[r2SCAN molecular dynamics] amorphous SiO2 with 4.1 Si-CH3 per nm², one impact of a neutral 25 eV Ar atom, incident along the normal, on a line that passes 1.54 Å from O 3.2 Å below the top and 1.40 Å from O 5.8 Å below the top, slab at 0 K, depths below the host's highest atom, negative above it (remark: one trajectory, not a mean; a learned potential made the glass): depth coordinate of the projectile at time 465.2 fs = -3.90 Å
[r2SCAN molecular dynamics] chlorine-terminated silicon (100) in the 2×1 reconstruction (one Cl at each end of every dimer), one impact of a neutral 75 eV Ar atom, θ = 0°, impact point 0.1 Å from the topmost atom, Cl, trajectory 0.10 Å from Cl sitting 1.9 Å above the top and 0.67 Å from top-level Si, T = 0 K, at the instant of maximum force on the projectile (remark: the slab is thin for this impact; one trajectory, not a mean): depth of the impinging particle referenced to the topmost atom of the host (positive downwards) = -2.92 Å
[r2SCAN molecular dynamics] clean W(100) surface, one impact of a neutral 25 eV He atom, 0° off-normal, 0 K slab, initial line of flight 1.86 and 1.91 Å from two W atoms of the top layer, depth z positive into the slab from the outermost host atom (remark: one trajectory, not a mean): depth coordinate of the projectile at time 276.2 fs = 5.82 Å